When zircon (ZrSiO4) is calculated with PW91, the theoretical band gap is 4.58 eV. In experiments on it, the band gap is 6.5 eV (body-centred tetragonal, approximate experimental value). When GeSc2Se2Te2 [Imm2] is calculated with PBEsol (remark: doubtful: the gap is so narrow that the bands may be inverted), the mean electron effective mass is 0.39 electron masses. We ran PBEsol on SiGeN2O [P2_1] and found that its shortest distance from N to its first shell of neighbours is 1.729 Å and its longest distance from N to its first shell of neighbours is 1.836 Å. When VSi [Amm2] is calculated with PBE, the formation energy is -0.35 eV per atom. We ran PET-OMAD-S+D3(BJ) (machine-learned potential) on LiScS2 [R-3m] (-1% biaxial strain in the (0001) plane) and found that its lowest optical phonon at the zone centre (negative if imaginary) is 217.2 cm⁻¹. We ran HSE06 on MnLiF3 [P6_322] (remark: not the ground state) and found that its theoretical band gap is 5.02 eV. We ran r²SCAN on Nb2TaZr2N5 [Imm2] (+3% uniaxial strain along [100]) and found that its volume is 11.4 Å³ per atom. We ran MACE-MPA-0 (machine-learned potential) on VTiO4 [P2_1/m] (remark: without LO-TO splitting) and found that its highest zone-center phonon frequency is 945 cm⁻¹. When a 2D sheet of Bi2Se2Te is calculated with LDA (remark: without LO-TO splitting), the highest zone-center phonon frequency is 176 cm⁻¹. We ran PBE on NiO [R-3m] (+1.5% biaxial strain in the (0001) plane) and found that its net magnetic moment is 0.00 μB per atom. We ran r²SCAN on rock-salt SnC and found that its elastic constant C44 is 133.2 GPa, its Poisson's ratio (Hill average) is 0.206, its longitudinal speed of sound in a polycrystal is 6.031 km/s, its transverse speed of sound in a polycrystal is 3.671 km/s and its elastic Debye temperature is 507.9 K. We ran PBEsol on ordered GaP0.5Sb0.25As0.25 [Cm] (+2.4% biaxial strain in the (001) plane) and found that its volume is 23.4 Å³ per atom. We ran HSE06@PBE on ordered RuGe0.75Si0.25 [R3] (-2.25% biaxial strain in the (0001) plane) (remark: doubtful: the k-points may have missed a band edge, or a crossing of bands) and found that its theoretical smallest direct gap is 0.455 eV. We ran PBE on In3Ge [Fm-3m] and found that its formation energy is 0.10 eV per atom. We ran LDA on ordered Sn0.5Ge0.5S [Cmc2_1] and found that its mean electron effective mass is 0.31 electron masses. We ran GLLB-SC on GaB2N2P [Cm] (at 15 GPa) and found that its mean electron effective mass is 0.82 electron masses.